{"formula": "NaLi2BrI2", "sg": "I4/mmm", "case": "at 3 GPa", "xc": "AM05", "frequency of the lowest Γ-point optical mode (negative values denote imaginary frequencies) [cm-1]": 47.55, "relative permittivity εr (electronic contribution, averaged over directions)": 3.953, "direction-averaged n(0)": 1.988, "extraordinary minus ordinary refractive index": -0.029}
{"formula": "Ba2MnZn2As2O2", "sg": "I4/mmm", "xc": "PBEsol+SOC", "net magnetization [μB per atom]": 0.53}
{"formula": "Sn2PtS3Se3", "sg": "P3m1", "case": "uniaxial strain ∥ [0001]: +2.4%", "xc": "HSE06+D3(BJ)", "cell volume per atom [Å^3/atom]": 21.9}
{"formula": "LaAuO3", "sg": "R-3c", "xc": "r2SCAN", "remark": "doubtful", "frequency of the lowest Γ-point optical mode (negative values denote imaginary frequencies) [cm-1]": -216.7}
{"formula": "RbBeAs", "sg": "P-6m2", "xc": "PBEsol", "Debye temperature (elastic) [K]": 315.3}
{"formula": "TaVB4", "sg": "P6/mmm", "case": "1 + 1 superlattice", "xc": "PBEsol", "(ρλ)_c [10⁻¹⁶ Ω m²]": 7.942}
{"formula": "B1 tantalum carbide", "case": "uniaxial strain ∥ [111]: -1.5%", "xc": "N12", "remark": "without LO-TO splitting", "highest Γ-point phonon frequency [cm-1]": 602}
{"formula": "VTaP2", "sg": "Pmc21", "xc": "HSE06", "D(E) averaged from about 0.2 eV below to about 0.2 eV above EF [states/eV per atom]": 0.279}
{"formula": "Rb2K2BeAsP", "sg": "R3m", "case": "-1% uniaxial strain along [11-20]", "xc": "PBEsol", "calculated band-gap energy [eV]": 0.85}
{"formula": "Ba3La", "sg": "Cmmm", "xc": "r2SCAN", "remark": "without LO-TO splitting", "highest Γ-point phonon frequency [cm-1]": 75}
{"formula": "Ag2BiAsO6", "sg": "C2", "case": "+2.4% uniaxial strain along [100], other dimensions held", "xc": "PET-OMat-S (machine-learned potential)", "E(ε) − E(0) [meV/atom]": 4.361, "uniaxial stress (+ tensile, − compressive) [GPa]": 3.933}
{"formula": "AsOF", "sg": "Pna21", "xc": "r2SCAN+D3(BJ)", "cell volume per atom [Å^3/atom]": 16.7}